First-principles data

crystal  symmetry  case  measured  method  remark  result
monoclinic Ga2S3  Cc  -  band gap = 3.4 eV  HSE06  -  calculated largest gap near EF 2.931 eV; calculated E_LUMO − E_HOMO 2.931 eV
Co2AlSi2  P-3m1, no. 164  Ru replacing Al (RuAl), 1/6 substitution  -  r²SCAN  -  lattice parameter along the a axis 3.911 Å; c-axis length 4.593 Å; avg. dopant–NN distance (6 neighbors) 2.405 Å; lattice volume change on a per-atom basis 1.129 %
Pt6CuIn  P4/mmm  neutral Pt-on-In antisite, 32-atom cell  -  OFR2  doubtful: the average over energy may be far from the value at the Fermi level itself, and can even change the other way  DOS within ~0.4 eV of EF 0.890 states/eV per atom
V4GaGeC2  P-6m2, no. 187  (11-20) slab, film 4.4 angstroms in thickness  -  HSE12  doubtful: it includes the strain energy of another functional's geometry  surface energy per unit area 2.44 J/m²
Y3PdCu2  P4/mmm, no. 123  (110) slab, film 9.7 angstroms in thickness  -  HSE06  doubtful: it includes the strain energy of another functional's geometry  surface energy per unit area 1.05 J/m²
CdSn2I6  C2/m  sheet, 2 layers  -  r2SCAN+D3(BJ)-ATM  -  E_vac − E_VBM 5.83 eV
La2AlGaO6  P2_1/c, no. 14  -  -  r²SCAN  -  ⟨ε∞⟩ 4.483; long-wavelength refractive index n∞ averaged over polarisation directions 2.117
LaAt3  Cmcm, no. 63  -  -  LDA  -  mean atomic volume 40.3 Å3/atom
V4SnC2Se  P-6m2, no. 187  -  -  r²SCAN  -  lattice parameter along the a axis 3.154 Å; c-axis length 11.95 Å; crystallographic density Dx 6.864 g/cm³; avg. NN distance rNN 2.223 Å; minimum interatomic distance 2.048 Å
FeCo2Ge2  Pmma  -  -  optB86b-vdW  doubtful: it includes the strain energy of another functional's geometry  heat of formation -0.18 eV atom⁻¹
Ga6Al2N5P3  Pm, no. 6  Ge replacing P (GeP) (site 1 of 3), 1/6 substitution  -  r²SCAN  doubtful  substitutional energy 1.69 eV
MoPd9Ag2  P4/mmm, no. 123  neutral O at an interstitial site (O_i), relative to the pure elements, supercell of 24 atoms  -  SCAN  doubtful: it includes the strain energy of another functional's geometry  formation energy E_f -0.17 eV
La2GeI2  R-3m, no. 166  two-dimensional crystal, number of layers: 2  -  PET-MAD-S 1.6+D3(BJ) (machine-learned potential)  -  cleavage energy Ecl 0.20 J/m²
Mn3PtS8  R-3m  sheet, 2 layers  -  r²SCAN  -  conduction-band effective mass 0.54 m_e
Ag3AuIn4O8  R-3m, no. 166  -  -  r2SCANh  -  E_mix (ref. AgInO2 and AuInO2, both R-3m) -11.17 meV atom⁻¹
Sn5Ge9  Cm, no. 8  -  -  LAK  -  DOS within ~0.4 eV of EF 0.042 states/eV per atom
Sc8Se6TeS5  P2/m  -  -  MACE-MPA-0+D3(BJ) (machine-learned potential)  -  mean atomic volume 22.5 Å3/atom
BaPdS2  -  slab model of the (110) surface, approximately 11 Å thick, with Ca on the outermost Ba sites  -  PBEsol  -  E_vac − E_VBM 4.26 eV
HfAuAl  P-62m, no. 189  -  -  r²SCAN  -  mean atomic volume 18.2 Å3/atom
Ag2RhAu  Cmmm, no. 65  -  -  HSE06  -  calculated Eg 0.00 eV
CsCuF3  P4/mbm, no. 127  -  -  SevenNet-0 (machine-learned potential)  -  C44 17.83 GPa; Poisson's ratio from the Hill-averaged bulk and shear moduli 0.285; vL (polycrystal) 2.859 km s⁻¹; S-wave velocity of the polycrystalline material 1.567 km s⁻¹; θD^el 200.4 K
TiPd2Zn3  P4mm, no. 99  Al replacing Zn (AlZn) (next to 5 Pd, 1 Ti and 8 Zn), 1/12 substitution  -  HSE06  -  DOS within ~0.4 eV of EF 0.333 states/eV per atom; DOS spin polarization near EF 14.10 %; largest local magnetic moment (spin contribution) 1.077 μ_B
Ba2Sc2O5  P4/mmm  -  -  GW (G₀W₀@HSE06)  -  calculated largest gap near EF 3.158 eV; calculated E_LUMO − E_HOMO 3.158 eV
CrNi5  P-62m, no. 189  Pd replacing Ni (PdNi) (next to 3 Cr and 9 Ni), 1/30 substitution  -  BEEF-vdW  -  DOS within ~0.4 eV of EF 1.646 states/eV per atom; DOS spin polarization near EF 20.48 %; total magnetization of the cell 12.84 μ_B; largest local magnetic moment (spin contribution) 1.700 μ_B
Ni2SbTe3  P-3m1, no. 164  -  -  PBEsol  -  DOS within ~0.4 eV of EF 0.502 states/eV per atom
CuHgSI  Pna2_1, no. 33  (010) slab, film 8.3 angstroms in thickness  -  HSE06  -  calculated Eg 2.14 eV
Ti3Sn  I4/mmm, no. 139  -  Ti3Sn (P63/mmc): density = 6 g/cm³  r²SCAN  -  lattice parameter along the a axis 4.040 Å; c-axis length 8.794 Å; crystallographic density Dx 6.069 g/cm³; avg. NN distance rNN 2.857 Å; minimum interatomic distance 2.857 Å
Cs7Fe4F15  P2_1/c, no. 14  Ga replacing Fe (GaFe) (site 1 of 2), 1/8 substitution  -  HSE06  doubtful  calculated largest gap near EF 1.991 eV
Sn3GeSi10  Cm, no. 8  -  -  r²SCAN  -  DOS within ~0.4 eV of EF 0.084 states/eV per atom
auricupride (AuCu3)  -  W replacing Cu (WCu), 1/24 substitution  -  rev-vdW-DF2  -  DOS within ~0.4 eV of EF 0.406 states/eV per atom
Cs2UBr6  Fm-3m, no. 225  (111) slab, film 6.4 angstroms in thickness  -  HSE06  doubtful: it includes the strain energy of another functional's geometry  surface energy per unit area -0.01 J/m²
MgZn3SSe3  Cm, no. 8  Cu replacing Mg (CuMg), 1/4 substitution  -  r²SCAN  -  substitutional energy 3.19 eV